Simulation summary

optB88-vdW//rev-vdW-DF2 predicts that SiH2I on Si-terminated NbSi2(10-12) with a preadsorbed CH3 density of 7.8 × 10¹⁴ cm⁻² (1.53 nm² cell) (remark: the same calculation in rev-vdW-DF2 missed its lab check on clean surfaces; the surface itself rearranges; an adsorbed state may be short-lived; a bond is so stretched that an adsorbate may be little more than its pieces; may include a further rebuilding of the surface; the clean surface was searched harder than the layer) has a ΔΔE_ads vs. clean surface (positive = weaker binding) of 0.95 eV.
RPBE//rev-vdW-DF2 predicts that the reaction HI* + O* → OH* + I* on Al-terminated NiAl(100) (remark: not checked against measurements) has a reaction energy at infinite separation of the adsorbed species of -1.88 eV.
r2SCAN+rVV10 gives Ca adatom on a free-standing 1T-SnS2 monolayer containing a single top-layer S vacancy (at the transition state for passing through) a height above the mid-plane of the sheet of -3.29 Å, a Bader partial charge of calcium of 1.54 e, a Hirshfeld moment on Ca of 0.00 μ_B, a net spin magnetization of 0.0 μ_B, a minimum Ca–S distance of 2.61 Å and an energy penalty for distorting the sheet of 3.60 eV.
r2SCAN with half a core hole gives an O atom (neighbours Ga at 1.87 Å (which has 5 O), Zn at 1.97 Å (4 O), In at 2.18 Å (6 O), In at 2.49 Å (6 O)) in amorphous In-Ga-Zn oxide (In:Ga:Zn = 2:1:3) (defect-free, quenched sample 6, 1 eV broadening, energy scale calibrated to ZnO's measured peak) (remark: not checked against measurements; a learned potential made the glass) a maximum cross-section σ_max of the 1st of 4 O K-edge absorption peaks of 0.83 Mb, an O K-edge XAS intensity at the top of peak 2 of 4 (as a cross section) of 0.86 Mb, an O K-edge XANES peak cross-section (peak 3 of 4) of 0.74 Mb and an O K-edge XAS intensity at the top of peak 4 of 4 (as a cross section) of 0.72 Mb.
HSE06 + a hydrogenic model with r2SCAN's band mass predicts that La incorporated on the Pb sublattice in rock-salt PbSe (space group Fm-3m) (remark: spin-orbit coupling matters here, and is left out; less sure for a partly filled d or f shell; this method missed its lab check) has a donor level (+1/0) above Ev of 0.72 eV and a donor level (+1/0) below Ec of 0.00 eV.
r2SCAN with HSE06 band edges predicts that Re incorporated on the Hf sublattice in monoclinic HfO2 (in the growth that favours it most, with chemical potentials relative to the elements of 0 eV for Re and -6.48 eV for Hf) (remark: not checked against measurements) has a formation energy at the VBM for charge state -4 of 20.33 eV.
rev-vdW-DF2//r2SCAN+rVV10 gives the reaction O-Ti(OiPr)3* → O-TiH(OiPr)2* + Me2C=O (β-hydride elimination; following O-H* + Ti(OiPr)4 → O-Ti(OiPr)3* + iPrOH; the grafted Ti is bonded to one O and one OH of the surface) on hydroxylated anatase TiO2(001) with 4.7×10¹⁴ cm⁻² terminal OH groups (1.28 nm² cell) (remark: not checked against measurements; the path ends above the lowest product, and the step's own rise may be far lower; the saddle may be that of another motion) a maximum uphill energy along the full pathway through desorption, from any state to any later one of 2.53 eV.
DD-r2SCAN gives B on Si's site in HfSiO4 (space group I41/amd) (net spin 2 μB at charge +1 and 1 μB at charge 0) (remark: the same atoms are lower as another defect) a donor level (+1/0) above Ev of 1.45 eV and a donor level (+1/0) below Ec of 7.14 eV.